DFT results

RuPtGeSi [#4], (001) facet, 9.8 Å slab by PBE => workfunction 4.40 eV
copper oxide (CuO) [#131], (101) facet, 5.1 Å slab by PBE => workfunction 5.57 eV; vs measured: CuO (C2/c): work function 5.34 eV (photoelectric threshold of semiconductor, surface possibly not fully clean)
sodium copper oxide (Na2CuO2) [#71], (010) facet, 4.5 Å slab by PBE => workfunction 2.77 eV
gold germanide (AuGe2) [#225], (311) facet, 5.6 Å slab by PBEsol => workfunction 4.56 eV
Co4HfZrSi4 [C2/m], (010) surface, 7.4 Å film by PBEsol => workfunction 4.61 eV
FeB-type TiSi [#62], (001) facet, 9.9 Å slab by LDA => workfunction 4.32 eV
iridium zinc aluminum boride (Ir4ZnAlB4) [#12], (110) facet, 11.3 Å slab by r2SCAN => workfunction 4.86 eV
TiMoSi2 [Pmn21], (100) surface, 7.9 Å film by r2SCAN => workfunction 4.33 eV
ZrNCl, neutral N vacancy defect in a sheet, calculated in a cell of 24 atoms by PBEsol (remark: doubtful) => workfunction 4.53 eV
intermetallic V3Ga [#65], (010) facet, 4.2 Å slab by PW91 => workfunction 4.16 eV
intermetallic Cd3In [#166], (10-10) facet, 3.9 Å slab by PBEsol => workfunction 3.68 eV
MnPtSb, (110) film, about 11 Å thick, with Sc for the outermost Mn by PBE => workfunction 3.99 eV